DFT results

We ran DFT-r2SCAN on Ca$_{2}$La$_{4}$Mn$_{2}$ON in I4/mmm, no. 139 and found that its density is 5.051 g/cm³, its average nearest-neighbor distance ⟨d$_{NN}$⟩ is 2.658 angstrom, its lattice constant a is 7.279 angstrom, its lattice constant c is 9.627 angstrom and its average nearest-neighbor distance at the 12-coordinate Mn site is 3.563 angstrom. When In$_{2}$GaN$_{2}$As in P3m1, no. 156 is calculated with DFT-r2SCAN, the density is 6.279 g/cm³, the average nearest-neighbor distance ⟨d$_{NN}$⟩ is 2.206 angstrom, the lattice constant a is 3.610 angstrom, the lattice constant c is 9.428 angstrom and the average nearest-neighbor distance at the 4-coordinate N site is 2.168 angstrom. When NbIr$_{2}$Cu in P4/mmm, no. 123 is calculated with DFT-r2SCAN, the density is 15.64 g/cm³, the average nearest-neighbor distance ⟨d$_{NN}$⟩ is 2.691 angstrom, the lattice constant a is 3.983 angstrom, the lattice constant c is 3.621 angstrom and the average nearest-neighbor distance at the 12-coordinate Ir site is 2.733 angstrom. We ran DFT-r2SCAN on BaPb2O3 in C2/c and found that its density is 7.622 g/cm³, its average nearest-neighbor distance ⟨d$_{NN}$⟩ is 2.270 angstrom, its lattice constant a is 5.785 angstrom, its lattice parameter b is 11.16 angstrom, its lattice constant c is 8.098 angstrom and its β (conventional cell) is 91.59 °. When Bi$_{3}$SbSe$_{6}$ in Pm, no. 6 is calculated with r2SCAN+D3(BJ), the density is 7.096 g/cm³, the average nearest-neighbor distance ⟨d$_{NN}$⟩ is 2.839 angstrom, the lattice constant a is 7.136 angstrom, the lattice parameter b is 4.111 angstrom, the lattice constant c is 10.04 angstrom and the β (conventional cell) is 103.7 °. We ran DFT-r2SCAN on Rb$_{2}$Pb$_{2}$S$_{3}$ in C2/m, no. 12 and found that its density is 4.751 g/cm³, its average nearest-neighbor distance ⟨d$_{NN}$⟩ is 2.842 angstrom, its lattice constant a is 14.29 angstrom, its lattice parameter b is 4.386 angstrom, its β (conventional cell) is 100.6 ° and its Rb–neighbour distance averaged over the 4 closest atoms is 3.220 angstrom. We ran DFT-r2SCAN on TaWSi$_{2}$C$_{4}$ in P3m1, no. 156 and found that its density is 8.214 g/cm³, its average nearest-neighbor distance ⟨d$_{NN}$⟩ is 1.943 angstrom, its lattice constant a is 3.150 angstrom, its lattice constant c is 11.03 angstrom and its average nearest-neighbor distance at the 4-coordinate Ta site is 2.055 angstrom. We ran DFT-r2SCAN on Zr$_{4}$Si$_{4}$Se$_{3}$S in I4mm, no. 107 and found that its density is 5.554 g/cm³, its average nearest-neighbor distance ⟨d$_{NN}$⟩ is 2.656 angstrom, its lattice constant a is 5.039 angstrom, its lattice constant c is 17.57 angstrom, its S–neighbour distance averaged over the 5 closest atoms is 2.844 angstrom and its Se–neighbour distance averaged over the 5 closest atoms is 2.868 angstrom. We ran DFT-r2SCAN on MoNb$_{2}$Si$_{2}$ in P4/mbm, no. 127 and found that its density is 7.325 g/cm³, its average nearest-neighbor distance ⟨d$_{NN}$⟩ is 2.512 angstrom, its lattice constant a is 6.587 angstrom, its lattice constant c is 3.531 angstrom and its average nearest-neighbor distance at the 4-coordinate Mo site is 2.584 angstrom. When Mg2Hg2TeSe3 in Cm is calculated with DFT-HSE06, the density is 5.746 g/cm³, the average nearest-neighbor distance ⟨d$_{NN}$⟩ is 2.633 angstrom, the lattice constant a is 14.51 angstrom, the lattice parameter b is 4.397 angstrom, the lattice constant c is 7.503 angstrom and the β (conventional cell) is 100.4 °. We ran DFT-r2SCAN on BaPtS in P6$_{3}$/mmc, no. 194 and found that its density is 8.515 g/cm³, its average nearest-neighbor distance ⟨d$_{NN}$⟩ is 2.772 angstrom, its lattice constant a is 4.322 angstrom, its lattice constant c is 8.789 angstrom and its average nearest-neighbor distance at the 3-coordinate S site is 2.495 angstrom. When Ca$_{4}$Zn$_{4}$S$_{5}$Se$_{3}$ in P3m1, no. 156 is calculated with DFT-r2SCAN, the density is 3.260 g/cm³, the average nearest-neighbor distance ⟨d$_{NN}$⟩ is 2.496 angstrom, the lattice constant a is 4.135 angstrom, the lattice constant c is 28.17 angstrom and the average nearest-neighbor distance at the 4-coordinate Ca site is 2.708 angstrom.